SnGe5 (space group No. 164), V_{Sn}[0], 36-atom cell, Ge-rich by HSE06 (remark: doubtful: it includes the strain energy of another functional's geometry) -> defect formation enthalpy ΔHf 0.47 eV
Ag3SbSe3 (space group No. 148), He_{i}[0], 28-atom cell, from the pure elements by HSE06 (remark: doubtful: it includes the strain energy of another functional's geometry) -> defect formation enthalpy ΔHf 0.34 eV
TiMnAl2 (space group No. 123) by PBEsol -> B0 130 GPa
Zr2Ti3VC6 (space group P4/mmm), Ta substituting for Ti (site 2 of 2), 1 in 12 by PBEsol -> substitutional energy -0.15 eV
ScAgSe2 (space group No. 164) by r2SCAN -> Voigt–Reuss–Hill shear modulus 21.70 GPa, modulus of elasticity (Hill average) 58.91 GPa, elastic constant C11 113.0 GPa, elastic constant C12 49.37 GPa, elastic constant C13 46.85 GPa, elastic constant C33 108.5 GPa
Sr6AsPSb2 (space group No. 25) by PET-MAD-S 1.6+D3(BJ) (machine-learned potential) -> B0 37 GPa
In2GaAsSb2 (space group No. 22) by HSE06 -> density of electronic states g(E) within roughly 0.4 eV on either side of the Fermi level 0.328 states/eV per atom
B2 TiRu, Er_{Ti}, 1 in 16 by PET-OMat-S (machine-learned potential) -> substitutional energy 1.31 eV
NaHF2 (space group Pnnm), (001) surface, 5.2 Å film by r2SCAN -> conduction band minimum below the vacuum level 0.82 eV
La3Co2Ga3 (space group No. 12) by MACE-MPA-0 (machine-learned potential) -> Voigt–Reuss–Hill shear modulus 34.16 GPa, modulus of elasticity (Hill average) 86.97 GPa, Poisson's ratio (Voigt–Reuss–Hill average) 0.273, vL (polycrystal) 3.929 km/s, isotropic aggregate VS 2.195 km/s, Debye temperature from elastic constants 260.5 K
MoAs2 (010) (space group No. 12), 9.8 Å film by PBEsol -> surface energy per unit area 1.62 J/m^2
Cd3Hg4STe6 (space group No. 8) by HSE06 -> mean atomic volume 33.8 Å³/atom
Hf2FeIr2CoGa2 (space group No. 115), Al_{Ga}, 12.5% Al by PBEsol+DMFT -> highest long-lived on-site d-electron moment in the paramagnetic (PM) phase 0.648 μ_B, maximum short-time (τ = 0) d-shell moment 1.698 μ_B
15R-SiC (space group No. 160), Mo_{Si} (site 5 of 5), 2.86% Mo by PBEsol+DMFT -> highest long-lived on-site d-electron moment in the paramagnetic (PM) phase 1.699 μ_B, maximum short-time (τ = 0) d-shell moment 2.242 μ_B
Pt5Pd3 (space group No. 123) by PBEsol -> density of electronic states g(E) within roughly 0.2 eV on either side of the Fermi level 1.847 states/eV per atom, Voigt–Reuss–Hill shear modulus 68.57 GPa, modulus of elasticity (Hill average) 189.0 GPa, elastic constant C11 371.4 GPa, elastic constant C12 184.4 GPa, elastic constant C13 222.9 GPa
NiBiTe (space group No. 31) by MACE-MPA-0 (machine-learned potential) -> ΔEf -0.20 eV atom⁻¹